## hP12-WB2 (space group P63/mmc), (10-13) surface
r2SCAN results
surface energy: 2.50 J/m2

## hexagonal S6Ta3Zn (space group P6_3/mcm, no. 193)
PBEsol results
energy of formation: -1.10 eV/atom

## cubic niobium(II) oxide (space group Pm-3m, no. 221)
r2SCAN results
net moment: 0.00 μB/atom

## Na8Ba3SrMg4(PO4)8 (space group P-3)
PBEsol results
computed band gap: 5.17 eV

## orthorhombic ordered Hg0.25Cd0.75O (space group Cmmm, no. 65)
HSE06 results
computed band gap: 0.53 eV

## TiReB3 (space group Cmcm), (151) surface
PBEsol results
work function: 4.65 eV

## monoclinic HfN8Si5 (space group C2/m, no. 12)
r2SCAN results
density: 4.60 g/cm³
energy above competing phases: 60 meV/atom
cohesive energy: 6.18 eV/atom

## CaSn2Ru(SO4)6 (space group R3), wavelength: 589
HSE06 with independent particles, at long wavelengths results
long-wave refractive index by independent particles on HSE06's bands: 1.58
long-wave birefringence by independent particles on HSE06's bands: 0.005